DFT results

r2SCAN gives an O atom (neighbours Ga at 1.82 Å (which has 4 O), Zn at 1.97 Å (3 O), In at 2.09 Å (5 O); 2.41 Å from the defect) at an O vacancy (charge 0; the missing O was bonded to 1 In, 1 Ga and 1 Zn; nearest metals Zn at 1.7 Å, Ga at 1.7 Å, In at 2.5 Å, Ga at 2.6 Å and In at 2.9 Å) in a-InGaZnO4 (remark: not checked against measurements; a learned potential made the glass; includes a lasting rearrangement of the glass; with the core hole its sign may differ) an initial-state O 1s binding-energy shift (relative to its element's mean in the defect-free film) of 0.13 eV and an initial-state O 1s binding-energy shift (relative to the same atom without the defect) of -0.62 eV.